First-principles data

V2CeCaO8 (I-4m2), ion: H, by: interstitial, directions: 1 / HSE06 (on a learned potential's structures, which DFT didn't relax again where its forces were small, with any size correction from that potential's own relaxations, and in HSE06's lattice) / hydrogen interstitial migration energy along the most favorable pathway (HSE06) 0.55 eV
normal spinel TiMg2O4 (Fd-3m), ion: H, by: interstitial, directions: 1 / HSE06 (on a learned potential's structures, which DFT didn't relax again where its forces were small, with any size correction from that potential's own relaxations, and in HSE06's lattice) / hydrogen interstitial migration energy along the most favorable pathway (HSE06) 0.19 eV
VAlSiO5 (Pnma), ion: H, by: interstitial, directions: 1 / HSE06 (on a learned potential's structures, which DFT didn't relax again where its forces were small, with any size correction from that potential's own relaxations, and in HSE06's lattice) / hydrogen interstitial migration energy along the most favorable pathway (HSE06) 0.19 eV
Lu4Sr3O9 (R32) / a search for hops corrected in HSE06 (with a learned potential, which alone relaxed some or all structures) / hydrogen interstitial migration energy along the most favorable pathway (HSE06) 0.56 eV
TmTaO4 (P2/c) / a search for hops corrected in HSE06 (with a learned potential, which alone relaxed some or all structures) / hydrogen interstitial migration energy along the most favorable pathway (HSE06) 0.38 eV
Ba3ScHfZrO8F (P4mm), ion: H, by: interstitial, directions: 1 / HSE06 (on a learned potential's structures, which DFT didn't relax again where its forces were small, with any size correction from that potential's own relaxations, and in HSE06's lattice) / hydrogen interstitial migration energy along the most favorable pathway (HSE06) 0.25 eV
ZnMgO2 (P3m1) / HSE06 (on a learned potential's structures, which DFT didn't relax again where its forces were small, with any size correction from that potential's own relaxations, and in HSE06's lattice) / hydrogen interstitial migration energy along the most favorable pathway (HSE06) 0.69 eV
alpha-quartz GeO2, ion: H, by: interstitial, directions: 1 / a search for hops corrected in HSE06 (with a learned potential, which alone relaxed some or all structures) / hydrogen interstitial migration energy along the most favorable pathway (HSE06) 0.29 eV
ZnMg3O4 (Pm-3m), ion: H, by: interstitial, directions: 1 / HSE06 (on a learned potential's structures, which DFT didn't relax again where its forces were small, with any size correction from that potential's own relaxations, and in HSE06's lattice) / hydrogen interstitial migration energy along the most favorable pathway (HSE06) 0.35 eV
FeMgTbBaO5 (P4mm), ion: H, by: interstitial, directions: 1 / HSE06 (on a learned potential's structures, which DFT didn't relax again where its forces were small, with any size correction from that potential's own relaxations, and in HSE06's lattice) / hydrogen interstitial migration energy along the most favorable pathway (HSE06) 0.24 eV
Na2WO4 (Fd-3m), ion: H, by: interstitial, directions: 1 / a search for hops corrected in HSE06 (with a learned potential, which alone relaxed some or all structures) / hydrogen interstitial migration energy along the most favorable pathway (HSE06) 0.21 eV
Ca2GaAlO5 (Pnma), ion: H, by: interstitial, directions: 1 / HSE06 (on a learned potential's structures, which DFT didn't relax again where its forces were small, with any size correction from that potential's own relaxations, and in HSE06's lattice) / hydrogen interstitial migration energy along the most favorable pathway (HSE06) 0.32 eV
zircon-type ScPO4 (I41/amd), ion: H, by: interstitial, directions: 1 / a search for hops corrected in HSE06 (with a learned potential, which alone relaxed some or all structures) / hydrogen interstitial migration energy along the most favorable pathway (HSE06) 0.27 eV
double perovskite NbYBa2O6, ion: H, by: interstitial, directions: 1 / a search for hops corrected in HSE06 (with a learned potential, which alone relaxed some or all structures) (remark: here with no correction for the supercell's size) / hydrogen interstitial migration energy along the most favorable pathway (HSE06) 0.6 eV